Calculated properties

Crystal & Symmetry & System & Functional & Result \\
\hline
NaPdH3 & Pm-3m & - & r²SCAN & interband ε2 (3 eV) 2.1; interband ε2 (5 eV) 1.2 \\
RbIrCl6 & R-3m & 193Ir Mössbauer spectroscopy & r²SCAN+rVV10 & isomer shift against Ir metal (Ir) -0.38 mm/s \\
Rb2La2PuO6 & C2/m & - & r²SCAN & sizes of spin moments (with spin-orbit coupling, Pu) 3.37 μB; net spin moment (with spin-orbit coupling) 3.86 μB per formula unit \\
TaFeIr2 & P4/mmm & - & r²SCAN & largest spin moment within a sphere 2.71 μB \\
Ca3Pd4Al7 & C2/m & - & r²SCAN & mean Bader basin volume (Ca) 13.3 Å³; mean Bader basin volume (Pd) 31.4 Å³; mean Bader basin volume (Al) 13.6 Å³ \\
ordered Mg0.5Cd0.5Br2 & R-3m & - & r²SCAN+rVV10 & calculated band gap 3.90 eV \\
Li7Nb8O24 & P1 & - & r²SCAN & hole mass (at 6° from a) 4.0 m_e; hole mass (at 7° from [01−1]) 8.8 m_e; hole mass (at 2° from [011]) 36 m_e \\
AlOCl & Pmmn & - & r²SCAN+rVV10 & electrons per atom (filled shells, Al 3p) 0.7; band centre from the valence band top (filled shells, Al 3p) -3.58 eV; electrons per atom (filled shells, O 2p) 5.2; band centre from the valence band top (filled shells, O 2p) -3.18 eV; electrons per atom (filled shells, Cl 3p) 5.4; band centre from the valence band top (filled shells, Cl 3p) -1.55 eV \\